Simulation summary

formula, symmetry, case, method, remark, result
gaseous Pt(CO)3, -, name: tricarbonylplatinum, B2GP-PLYP-D3(BJ)//ωB97X-D3(BJ), this method's mean absolute error is over its lab check's limit, adiabatic ionisation energy 8.66 eV
surface-hydroxylated (0001) α-Al2O3 (areal density of bridging OH = 15.3 nm⁻²), -, "Cl atom (in Cl2Hf; bonded to Hf) of the adsorbed product of the step O-H* + O-HfCl3* → (O)2HfCl2* + HCl (earlier: HfCl4 binds at O-H and loses Cl as HCl), coverage 0.73 per nm²", HSE06 ΔSCF on r2SCAN+rVV10 geometries, not checked against measurements; the product may have lower forms, Cl 2p3/2 CLS vs. Hf-bonded Cl in gas-phase HfCl4 -3.79 eV
an isolated pair of neutral Te and I atoms, -, "lowest electronic state found, relative to the separate atoms", scalar-relativistic CCSD(T), not checked against measurements, pair potential V(r) at r = 0.8 Å 798.4 eV; pair potential V(r) at r = 0.9 Å 509.6 eV; pair potential V(r) at r = 1 Å 327.4 eV; pair potential V(r) at r = 1.1 Å 214.7 eV; pair potential V(r) at r = 1.2 Å 144.3 eV; pair potential V(r) at r = 1.3 Å 98.81 eV
4H-silicon carbide, -, "N_C–N_C, 4H polytype, charge 0, Cs symmetry, local vibrational mode: the 2nd highest of 2, in a phonon gap", r2SCAN, "its lab check passed, but had no case like this", harmonic frequency 667 cm⁻¹; harmonic frequency with ¹⁵N substituted for ¹⁴N at both N atoms of the defect 654 cm⁻¹; harmonic wavenumber for ²⁸Si → ³⁰Si substitution at a site 1.86 Å from the N atom of the defect 665 cm⁻¹
unsupported (10-10) nanosheet of 6 cation layers taken from the wurtzite polymorph of GaN (P6_3mc), -, "at +2% biaxial strain, bare", r2SCAN+rVV10, not checked against measurements; the k-mesh can miss a band edge, "electron affinity from the bulk CBM, averaged over both surfaces 4.00 eV"
H_i in the interfacial region of Si3N4 on Si(001), -, "1.6 Å into the Si from interface 2, bonded to 2 Si at charge +1, bonded to 1 Si at charge -1", HSE06, one site in one model, "total spin magnetization in charge state +1 0.00 μ_B; distance from the H atom to its nearest bonded neighbor, Si, in the +1 charge state 1.562 Å; intrinsic atomic orbital (IAO) partial charge of H in charge state +1 -0.12 e"
interstitial H in amorphous In-Ga oxide (In:Ga = 1:2), -, 180-atom sample no. 6, DD-PBE0, a learned potential made the glass; not checked against measurements, "charge transition level ε(+1/-1) below the CBM using the lowest-energy site of each charge state (-1 state restricted to the hydride) -0.17 eV; E_CBM − ε(+1/-1), each charge state in its own ground-state site 0.04 eV"
"SrTiO3/LaAlO3 superlattice (perovskite structure, (111) orientation)", -, "1 and 1 cation planes in turn, stress-free, space group I-4, pseudocubic axes a ≤ b ≤ c, single domain at 0 K and fixed strain", LDA, the same calculation in r2SCAN+rVV10 missed its lab check; omits the quantum motion that keeps real SrTiO3 non-polar, "relative permittivity perpendicular to the layers, evaluated between ±1 MV/cm 40.9; polarization induced by 1 MV/cm (normal to the layers, in the stiffer sense) 3.47 μC/cm²; energy density stored at 1 MV/cm (normal to the layers, in the stiffer sense) 1.73 J/cm³; polarization induced by 1 MV/cm (normal to the layers, in the softer sense) 3.60 μC/cm²; energy density stored at 1 MV/cm (normal to the layers, in the softer sense) 1.81 J/cm³"
the Cu adatom on Al/Cu-terminated C2/m CuAl(001), -, "ideal cut, lowest-energy termination, cell with β = 125°", RPBE, not checked against measurements, effective energy of formation at 300 °C with respect to the bulk stoichiometric crystal 0.83 eV
amorphous indium-zinc oxide (1:3 In:Zn), -, "Zn atom (neighbours O at 1.97, 2.02 and 2.07 Å; H at 1.66 Å; nearest metal Zn at 2.60 Å; 1.66 Å from the defect) at interstitial H (charge -1; as H on metal; nearest metals Zn at 1.7 Å, Zn at 1.7 Å, Zn at 2.9 Å, In at 2.9 Å and Zn at 3.1 Å)", HSE06 on r2SCAN geometries, such values missed their lab check; a learned potential made the glass; usually not the lowest form at this charge, C_Q (e²qQ/h) of ⁶⁷Zn 16.9 MHz; asymmetry parameter of the nuclear quadrupole interaction 0.50
bare Ru(0001), -, "bis(cyclopentadienyl)ruthenium adsorbed on a full inhibitor layer of pyridine (bound by pyridine → pyridine*; 2.5 per nm²), less one molecule per cell,, 1.57 nm² cell", r2SCAN+rVV10, not checked against measurements, "molecular adsorption energy, E(surface + molecule) − E(surface) − E(molecule) -0.74 eV"
m-zirconia, -, "V_Zr, net spin 1 μB at charge -1 and 0 μB at charge -2, in a metastable form at charge -1", DD-r2SCAN, one charge is never the lowest (negative U), trap level E_t − E_v (-1/-2) 2.39 eV; trap depth E_c − E_t (-1/-2) 3.62 eV
the gas-phase dissociative electron attachment e⁻ + CoCp(CO)(PH3) → CoCp(PH3)⁻ + CO, -, -, B2GP-PLYP-D3(BJ)//ωB97X-D3(BJ), not checked against measurements; the double hybrid and the other functionals disagree; spin-contaminated; an electronic state is unsure, thermodynamic threshold (T = 0 K) 2.94 eV
Ta(CH3)3 adsorbed on N-terminated ε-TaN(10-11), -, -, r2SCAN+rVV10//rev-vdW-DF2, the same calculation in rev-vdW-DF2 missed its lab check, formation energy E_f with respect to solid tantalum and gaseous CH4 and H2 0.38 eV
amorphous InGaZnO4 of low density (5.24 g/cm³), -, "Ga atom (bonded to 4 O; 3.62 Å from the defect) at interstitial H (charge -1; as a hydroxyl; nearest metals Zn at 2.7 Å, In at 2.7 Å, Ga at 3.0 Å, Ga at 3.1 Å and In at 3.2 Å)", LAK on r2SCAN geometries, "such values missed their lab check; a learned potential made the glass; metals trap two of the electrons, and in HSE06 such forms are almost never as stable as charge +1; includes a lasting rearrangement of the glass", ⁷¹Ga quadrupolar coupling constant C_Q -8.4 MHz
gas-phase reaction P(iBu)3 → P(iBu)2 + iBu, -, -, ωB97M-V//PBE0-D3(BJ), -, "bond dissociation enthalpy at 298 K 304.4 kJ/mol; reaction Gibbs energy, Δ_rG, at T = 298 K and p = 1 bar 239 kJ/mol; reaction Gibbs energy, Δ_rG, at T = 500 K and p = 1 bar 192 kJ/mol; reaction Gibbs energy, Δ_rG, at T = 700 K and p = 1 bar 145 kJ/mol"
wurtzite GaN co-doped with Li (8.33% of cation sites) and Si (16.7% of cation sites), -, "stress-free, one quasi-random Ga36Si8Li4N48 cell", r2SCAN+rVV10, not checked against measurements, electromechanical coupling factor kt² 1.8 %
the reaction SiCl2N(C(CH3)(NCH3))(CH3)* → Me-amd* + SiCl2* on Si-terminated NiSi2(111), -, "Me-amd: N,N'-dimethylacetamidinate", rev-vdW-DF2, not checked against measurements, reaction energy with each species adsorbed separately 0.14 eV
gas-phase dissociative ionization e⁻ + SnCl3(NHtBu) → SnCl3 + NHtBu⁺ (rearranged) + 2 e⁻, -, -, r2SCAN-D4//ωB97X-D3(BJ), not checked against measurements, thermodynamic threshold (T = 0 K) 7.62 eV
β-Ga2O3, C2/m, "Cr on Ga's site, charge +2, spin 1/2, on the Ga site with 4 O at a mean 1.84 Å, about Cs symmetry, nucleus: Ga with 6 O at 1.91 to 2.13 Å, 3.44 Å from the atom with the most spin, mean of 2 alike", r2SCAN on HSE06 geometries, the isotropic part lacks core polarization; in a test radical the isotropic part was over 25% off the all-electron value, isotropic hyperfine parameter a(⁶⁹Ga) 42.6 MHz; Ga-69 dipolar hyperfine constant A_dip (A∥ = A_iso + 2A_dip) 2.25 MHz
amorphous indium-zinc oxide (1:5 In:Zn), -, metal with a share of the trapped electrons at an O vacancy (charge 0), HSE06 on r2SCAN geometries, such values missed their lab check; a learned potential made the glass; some sites may ionize in a larger cell, "⁶⁷Zn nuclear quadrupole coupling constant C_Q (mean absolute value, 9 sites with Zn in that position) 17.9 MHz; smallest magnitude of C_Q = e²qQ/h for ⁶⁷Zn among 9 sites where the species is Zn 9.6 MHz; maximum absolute nuclear quadrupole coupling constant C_Q of zinc-67 among 9 sites where that atom is zinc 42.4 MHz; SD (1σ) of abs(C_Q) for ⁶⁷Zn over 9 Zn sites 9.7 MHz"
gas-phase H⁺ formation via e⁻ + SrH → Sr + H⁺ + 2e⁻, -, -, CCSD(T)//ωB97X-D3(BJ), not checked against measurements, thermodynamic threshold (T = 0 K) 15.23 eV
low quartz (silica), -, "O_i–As_Si, charge 0, spin 1/2, about C1 symmetry, nucleus: O with 1 Si at 1.61 Å and 1 As at 1.75 Å, 2.4 Å from the atom with the most spin", r2SCAN on HSE06 geometries, -, nuclear quadrupole coupling constant of ¹⁷O -7.26 MHz; net unpaired spin inside the atomic Voronoi polyhedron 0.040 electrons
perovskite SrTiO3 with 1 Ga and 1 Ta both substituting for Ti per 8 formula units, -, "lowest arrangement found, stress-free, space group R3, pseudocubic axes a ≤ b ≤ c", PBEsol on r2SCAN+rVV10 geometries, this method missed its lab check, a-axis high-frequency permittivity ε_∞ 5.79; optical dielectric constant along the b axis 5.79; high-frequency dielectric constant along c 5.79
ZnF2(110), -, "reaction Zn* + 2 F* + 2 C2H6(g) → Zn vacancy + Zn(C2H5)2(g) + 2 HF(g) at a top Zn atom (originally bonded to 5 F), 1.65 nm² cell", ωB97M-V//r2SCAN+rVV10, r2SCAN+rVV10 missed its lab check on which materials etch, overall ΔE per removed atom 5.82 eV
clean Pt(111) surface, -, "reaction HfCl4 → HfCl3* + Cl*, 1.07 nm² cell, gas at 10 Pa", transition-state theory on rev-vdW-DF2//r2SCAN+rVV10, "this method missed its lab check on sticking probabilities; its electronic state is in doubt; the product can fall back, so it assumes a further step that takes 1 s", "log₁₀ of the net reaction rate per surface site (s⁻¹) at 150 °C, side reactions ignored 0.4; log₁₀ of the net reaction rate per surface site (s⁻¹) at 250 °C, side reactions ignored 0.4; log₁₀ of the net reaction rate per surface site (s⁻¹) at 350 °C, side reactions ignored -1.2; log₁₀ of the net reaction rate per surface site (s⁻¹) at 450 °C, side reactions ignored -2.7"
hydrogenated amorphous silicon nitride (SiN:H) with 20% H (modelled as Si44N62H26), -, "reaction Si-H + H2 → Si-H + H2 of one molecule with one Si-H bond, at one 1.45 Å bond picked as typical, with the attacked Si bonded to 1 H and 3 N, and the leaving H to 1 Si", rev-vdW-DF2 on r2SCAN+rVV10 geometries, "barely checked against measurements; the glass is a bond-switching model; probably about 0.2 eV too low, to judge by coupled cluster on molecules; a higher saddle may lie on the way", energy of the transition state with respect to the separated reactants (free molecule and glass) 2.58 eV; activation energy relative to the molecule's lowest-energy state next to the bond 2.02 eV
gaseous HfCl4(SMe2), -, name: tetrachloro(dimethyl sulfide)hafnium, ωB97M-V without VV10//ωB97X-D3(BJ), not checked against measurements, mean static electronic polarizability volume α′ 21.1 Å³
OSG network (SiCOH) of composition Si22C22O33H66 with as many CH3 groups as silicon atoms, -, "one triplet O2 molecule, at one cell's lowest site, centred 2.45 Å from the nearest atom of the undisturbed glass, closest contact O to H 2.72 Å", rev-vdW-DF2 on r2SCAN+rVV10 geometries, not checked against measurements; the glass is a bond-switching model; the search can miss sites where the gas takes an electron or reacts, incorporation energy relative to the isolated gas species (negative if bound) -0.20 eV
Cl-covered Si(111), -, "reaction AsH3(g) + Cl* → AsH2* + HCl(g) (exchange with a surface group; the two bonds swap partners) at a surface Si atom, 1.15 nm² cell", HSE06-D3(BJ)//r2SCAN+rVV10, not checked against measurements, "E_ads before reaction (negative = bound) -0.20 eV; overall reaction energy ΔE (isolated reactants → isolated products) 0.19 eV; energy of the adsorbed products relative to the separated reactants, prior to desorption -0.01 eV; ΔE_des (gaseous product) 0.20 eV"
H2O adsorbed on Si-terminated HfSi(210) (axes b < c < a), -, -, detailed balance with unit sticking on optB88-vdW//rev-vdW-DF2, the same calculation in rev-vdW-DF2 missed its lab check on binding energies, common logarithm of the desorption rate coefficient k_des in s⁻¹ at 200 °C 5.6; common logarithm of the desorption rate coefficient k_des in s⁻¹ at 300 °C 7.2; common logarithm of the desorption rate coefficient k_des in s⁻¹ at 400 °C 8.3
a single Ru adatom on two layers of pseudomorphic Ag on W(110), -, -, transition-state theory on RPBE with r2SCAN+rVV10's prefactor, "not checked against measurements; a lower route may have been missed; a lower site may have been missed; the adatom is partly embedded, or the surface buckles under it; probably depends on the cell's size; the added element's arrangement is assumed; the prefactor is assumed, and may be tenfold off", exchange frequency per pathway with a surface atom at 25 °C 35000 s⁻¹; exchange frequency per pathway with a surface atom at 100 °C 1.4e+06 s⁻¹; exchange frequency per pathway with a surface atom at 250 °C 8.9e+07 s⁻¹; exchange frequency per pathway with a surface atom at 400 °C 8.9e+08 s⁻¹